Simulation summary

Compound  Symmetry  System  Method  Remark  Result
one Ir atom on free-standing monolayer 1T-TiS2 with one S vacancy in the upper face  -  where it lands from below  r2SCAN+rVV10  this method missed its lab check  z − z_mid, with z_mid the mid-plane of the sheet -1.42 Å
alpha-quartz SiO₂  -  Sn_Si-N_O pair, charge 0, spin 1/2, about C1 symmetry, nucleus: Si with 3 O at 1.60 to 1.62 Å and 1 N at 1.71 Å, 1.71 Å from the atom with the most spin  DD-PBE0 on HSE06 geometries  -  net spin within the atom's Voronoi cell 0.008 electrons
aqueous cleavage of the Si-O bond of Si(CH3)2(OSi(CH3)3)-OSi(CH3)3 by acid hydrolysis with H3O⁺  -  with 3 extra water molecules treated explicitly, 1 mol L⁻¹ etchant, direct pathway involving no adduct  ωB97M-V/C-PCM//B3LYP-D4  this method missed its lab check; the vibrations don't confirm a saddle; probably too high, as the hydronium must stay beside the bond  ΔG‡(25 °C, largest rise from reactants or any earlier minimum) 92.7 kJ mol⁻¹; log10 of the pseudo-first-order Eyring rate constant per bond in s⁻¹ at 25 °C and 1 mol/L etchant -3.5
diamond cubic Si  Fd-3m  Au on Si's site next to Sb on Si's site, net spin 2 μB at charge 0 and 1 μB at charge -1  r2SCAN + one-dimensional multiphonon theory with HSE06 coupling  the spin is unsure; the carrier changes its orbital on the way; from an extrapolated curve; other routes probably dominate; such values missed their lab check badly, and real capture can be far faster  hole-capture cross section of the -1 charge state at 300 K, direct multiphonon process 1.8e-19 cm²
β-Si₃N₄  -  Pd_Si, Δμ_i = 0 for all elements, relative to the elemental phases  rev-vdW-DF2 with HSE06 band edges  not checked against measurements  formation energy (E_F = E_g/2) 7.89 eV; favoured charge state with the Fermi energy at the middle of the band gap -1 e
HfZrO₄  Cmmm  Mg_Zr  HSE06  the host's gap may be too narrow  double donor level (+1/+2) above E_v 0.39 eV; double donor level (+1/+2) below E_c 4.93 eV
amorphous indium gallium zinc oxide with an atomic ratio of In:Ga:Zn = 1:1:4  -  O atom (bonded to 1 In, 1 Ga and 1 Zn at 1.82 to 2.21 Å), quenched, defect-free, sample ID 2  HSE06 on r2SCAN geometries  such values missed their lab check; a learned potential made the glass  ¹⁷O C_Q 5.49 MHz
low-density a-InGaZnO₄ model with ρ = 5.24 g·cm⁻³  -  Zn atom (bonded to 4 O; 3.51 Å from the defect) at interstitial H (charge -1; as H on metal; nearest metals Zn at 1.6 Å, Zn at 2.6 Å, Ga at 2.7 Å, Zn at 3.1 Å and In at 3.1 Å)  r2SCAN  such values missed their lab check; a learned potential made the glass; usually not the lowest form at this charge  ⁶⁷Zn quadrupolar coupling constant C_Q 25.4 MHz; quadrupole asymmetry parameter η 0.71
2H-WS2  P63/mmc  interstitial Zn, with the pure elements as reservoirs  rev-vdW-DF2 with HSE06 band edges  a lower state may be missing; not checked against measurements  formation energy (E_F = E_g/2) 1.90 eV; favoured charge state with the Fermi energy at the middle of the band gap 0.00 e
amorphous indium gallium zinc oxide with an atomic ratio of In:Ga:Zn = 2:3:1  -  In atom (neighbours O at 2.12, 2.15, 2.17, 2.21 and 2.38 Å; H at 2.08 Å; nearest metal Ga at 2.92 Å; 2.08 Å from the defect) at an O vacancy holding one H (charge 0; as H on metal; the missing O was bonded to 2 In, 1 Ga and 1 Zn; nearest metals In at 1.9 Å, In at 2.0 Å, In at 2.6 Å, In at 2.8 Å and Ga at 3.4 Å)  r2SCAN  not checked against measurements; a learned potential made the glass; this method's Ga and In couplings were 30 to 70% too small in two measured radicals; the isotropic part lacks core polarization; this form is never the stable one in HSE06  isotropic ¹¹⁵In HFCC 46.3 MHz; A_min(¹¹⁵In) (hyperfine principal value of smallest magnitude) 45.5 MHz; intermediate-magnitude principal value of the ¹¹⁵In hyperfine tensor 45.6 MHz; ¹¹⁵In HFCC (largest-magnitude principal component) 47.9 MHz
AlN(101̄0) passivated with one NH₂ group on every outermost Al and one H atom on every outermost N  -  band of the scissor of NH2 bonded to Al (2 modes per cell) at the reacting site after the step N-H* + Hf(NMe2)4 → N-Hf(NMe2)3* + HNMe2, cell area 0.9 nm²  r2SCAN+rVV10  noisy force constants; the product may have lower forms  intensity-weighted average harmonic wavenumber 1566 cm^-1; harmonic freq. (deuterated, H → D) 1156 cm^-1
N at the Σ3 symmetric tilt boundary with (112) boundary plane and [11̄0] tilt axis in fcc Rh  -  Γ = 1/0.71 atoms/nm²  PBEsol  the same calculation in r2SCAN missed its lab check  solute binding energy at the most stable site relative to an interstitial site in bulk Rh, negative if bound -0.74 eV
N in place of one Ta atom 3.3 Å below the N-terminated ε-TaN(10-11) surface  -  N shifts off the site during geometry optimization  r2SCAN+rVV10 on rescaled rev-vdW-DF2 geometries  the same calculation in rev-vdW-DF2 missed its lab check on pure metals  substitution energy E_sub with NH₃ gas minus 3/2 H₂ as the N reservoir and solid Ta as the Ta reservoir 6.27 eV
wurtzite-structure Al₀.₆₇Sc₀.₃₃N with 4.17% of its cation sites occupied by Lu  -  stress-free, one Al₃₀Sc₁₆Lu₂N₄₈ SQS, most favourable unconstrained ferroelectric reversal path identified in a cell of 48 f.u.  HSE06 on r2SCAN+rVV10 geometries  not checked against measurements  polarization switching barrier 59.4 meV per formula unit
BHBr₂* → BBr₂* + H* on Mo(110)  -  -  rev-vdW-DF2  this method missed its lab check; only an estimate, as no saddle converged; a reactant or product has no intact minimum; further bonds break past the saddle  intrinsic activation energy of the surface step, from the adsorbed reactant 0.52 eV; apparent activation barrier, referenced to the gas-phase reactant -2.25 eV
unsupported 8-cation-layer (011) slab cleaved from ferroelectric o-ZrO₂ (Pca21)  -  polar c axis, 3 O replaced with F (2 F per O) on each face of a 38 Å² surface cell  r2SCAN+rVV10  not checked against measurements  Δd_1,2/d_bulk (cation layers counted from the positive-polarization face) 2.8 %; Δd_2,3/d_bulk (cation layers counted from the positive-polarization face) 6.3 %; Δd_3,4/d_bulk (cation layers counted from the positive-polarization face) -0.3 %; Δd_4,5/d_bulk (cation layers counted from the positive-polarization face) 0.0 %; Δd_5,6/d_bulk (cation layers counted from the positive-polarization face) 0.8 %; Δd_6,7/d_bulk (cation layers counted from the positive-polarization face) 2.5 %